DFT results

Q: What does r2SCAN give for an O atom (bonded to 2 In and 1 Ga; 3.44 Å from the defect) at interstitial H (charge -1; as a hydroxyl; nearest metals Zn at 2.5 Å, In at 2.8 Å, Ga at 2.9 Å, In at 2.9 Å and Ga at 3.5 Å) in amorphous InGaZnO4 of low density (4.75 g/cm³) (remark: not checked against measurements; a learned potential made the glass; it may ionize in a larger cell; metals trap two of the electrons, and in HSE06 such forms are almost never as stable as charge +1; includes a lasting rearrangement of the glass; without the cell's charged background, about 0.2 eV higher per unit of positive charge; with the core hole its sign may differ)?
A: The initial-state O 1s binding-energy shift (relative to its element's mean in the defect-free film) is -0.59 eV and the initial-state O 1s binding-energy shift (relative to the same atom without the defect) is -0.51 eV.